First-principles data

Formula	Case	Method	Remark	Result
amorphous In-Ga oxide (In:Ga = 3:1)	O atom (bonded to 2 In and 1 Ga; 3.50 Å from the defect) at an O vacancy with one H 3.6 Å away (charge -1; as H on metal; the missing O was bonded to 3 In and 1 Ga; the metals nearest to the vacant site are Ga at 1.3 Å, In at 1.7 Å, In at 2.6 Å, In at 2.6 Å and In at 3.7 Å)	r²SCAN	such values missed their lab check; a learned potential made the glass; metals trap two of the electrons, and in HSE06 such forms are almost never as stable as charge +1	oxygen-17 quadrupolar coupling C_Q 5.59 MHz; electric-field-gradient (EFG) asymmetry η 0.37
amorphous In-Ga oxide (In:Ga = 1:1)	O atom (bonded to 1 In and 2 Ga at 1.83 to 2.20 Å), defect-free, quenched sample 8	r²SCAN	such values missed their lab check; a learned potential made the glass	oxygen-17 quadrupolar coupling C_Q 4.75 MHz; electric-field-gradient (EFG) asymmetry η 0.51
a-InGaZnO (In:Ga:Zn = 1:4:1)	O atom (of a hydroxyl; neighbours Ga at 1.87 Å (which has 4 O), In at 2.25 Å (6 O); H at 0.971 Å; 0.97 Å from the defect) at interstitial H (charge +1; as a hydroxyl; nearest metals Ga at 2.3 Å, In at 2.8 Å, Ga at 3.0 Å, Zn at 3.1 Å and Ga at 3.2 Å)	r²SCAN	such values missed their lab check; a learned potential made the glass; includes a lasting rearrangement of the glass	oxygen-17 quadrupolar coupling C_Q 7.74 MHz; electric-field-gradient (EFG) asymmetry η 0.65
amorphous ternary oxide containing indium and zinc in a mole ratio of 1 to 2	O atom (bonded to 1 In and 3 Zn; 3.86 Å from the defect) at interstitial H (charge -1; as H on metal; nearest metals Zn at 1.7 Å, In at 2.0 Å, Zn at 2.7 Å, In at 2.8 Å and Zn at 2.9 Å)	HSE06 on r²SCAN geometries	such values missed their lab check; a learned potential made the glass; usually not the lowest form at this charge; includes a lasting rearrangement of the glass	oxygen-17 quadrupolar coupling C_Q 1.41 MHz
a-InGaZnO (In:Ga:Zn = 1:3:2)	O atom (bonded to 2 Ga and 1 Zn; 3.82 Å from the defect) at interstitial H (charge -1; as a hydroxyl; nearest metals Ga at 2.5 Å, Zn at 2.5 Å, Zn at 2.6 Å, Ga at 2.7 Å and In at 2.9 Å)	HSE06 on r²SCAN geometries	such values missed their lab check; a learned potential made the glass; metals trap two of the electrons, and in HSE06 such forms are almost never as stable as charge +1; includes a lasting rearrangement of the glass; the sign means little, as η is near 1	oxygen-17 quadrupolar coupling C_Q 5.71 MHz
a-InGaZnO (In:Ga:Zn = 2:1:1)	O atom (bonded to 2 In and 1 Zn; 2.98 Å from the defect) at an O vacancy holding one H (charge -1; as H on metal; the missing O was bonded to 3 In and 1 Zn; nearest metals Zn at 1.7 Å, In at 1.9 Å, In at 2.0 Å, In at 2.4 Å and Ga at 3.7 Å)	LAK on r²SCAN geometries	such values missed their lab check; a learned potential made the glass; it may ionize in a larger cell; metals trap two of the electrons, and in HSE06 such forms are almost never as stable as charge +1	oxygen-17 quadrupolar coupling C_Q 2.85 MHz
a-InGaZnO (In:Ga:Zn = 5:1:3)	O atom (of a hydroxyl; neighbours In at 2.18 Å (which has 5 O), In at 2.20 Å (6 O), Zn at 2.38 Å (5 O); H at 0.998 Å; 1.0 Å from the defect) at interstitial H (charge +1; as a hydroxyl; nearest metals Zn at 2.4 Å, Ga at 2.4 Å, In at 2.4 Å, In at 2.5 Å and Zn at 2.6 Å)	r²SCAN	such values missed their lab check; a learned potential made the glass	oxygen-17 quadrupolar coupling C_Q -4.02 MHz; electric-field-gradient (EFG) asymmetry η 0.66
a-InGaZnO (In:Ga:Zn = 2:1:2)	O atom (bonded to 1 Ga and 3 Zn; 2.62 Å from the defect) at an O vacancy (charge +2; the missing O was bonded to 1 In and 3 Zn; nearest metals Zn at 1.9 Å, Zn at 2.4 Å, Zn at 2.4 Å, In at 2.6 Å and Zn at 3.1 Å)	HSE06 on r²SCAN geometries	such values missed their lab check; a learned potential made the glass	oxygen-17 quadrupolar coupling C_Q 3.20 MHz
amorphous ternary oxide containing gallium and zinc in a mole ratio of 1 to 2	O atom (bonded to 2 Ga and 1 Zn; 3.28 Å from the defect) at an O vacancy (charge +2; the missing O was bonded to 1 Ga and 3 Zn; nearest metals Zn at 2.3 Å, Zn at 2.4 Å, Zn at 2.7 Å, Ga at 3.0 Å and Ga at 3.5 Å)	LAK on r²SCAN geometries	such values missed their lab check; a learned potential made the glass	oxygen-17 quadrupolar coupling C_Q 4.27 MHz
amorphous ternary oxide containing indium and zinc in a mole ratio of 1 to 1	O atom (neighbours In at 2.07 Å (which has 5 O), In at 2.21 Å (6 O), In at 2.26 Å (6 O), In at 2.51 Å (5 O); 2.67 Å from the defect) at an O vacancy (charge 0; the missing O was bonded to 4 In; nearest metals In at 1.4 Å, In at 2.0 Å, In at 2.4 Å, In at 2.5 Å and Zn at 3.3 Å)	r²SCAN	such values missed their lab check; a learned potential made the glass	oxygen-17 quadrupolar coupling C_Q -2.71 MHz; electric-field-gradient (EFG) asymmetry η 0.46
a-InGaZnO (In:Ga:Zn = 4:1:1)	O atom (bonded to 4 In; 2.53 Å from the defect) at interstitial H (charge -1; as H on metal; nearest metals In at 1.8 Å, Zn at 2.0 Å, In at 2.6 Å, Ga at 3.0 Å and Ga at 3.2 Å)	LAK on r²SCAN geometries	such values missed their lab check; a learned potential made the glass; usually not the lowest form at this charge	oxygen-17 quadrupolar coupling C_Q 1.81 MHz
amorphous Ga-Zn oxide (Ga:Zn = 5:1)	O atom (bonded to 2 Ga and 1 Zn; 3.83 Å from the defect) at an O vacancy (charge 0; the missing O was bonded to 2 Ga and 1 Zn; nearest metals Zn at 1.6 Å, Ga at 1.7 Å, Ga at 1.7 Å, Ga at 3.2 Å and Ga at 3.7 Å)	HSE06 on r²SCAN geometries	such values missed their lab check; a learned potential made the glass	oxygen-17 quadrupolar coupling C_Q 5.55 MHz